First-principles data

## ordered Ta₀.₅Nb₀.₅Sb (Imm2), (010)-oriented surface, 11.1 Å thick film
DFT-PBE results
remark: doubtful: it includes the strain energy of another functional's geometry
surface energy: 1.66 J/m2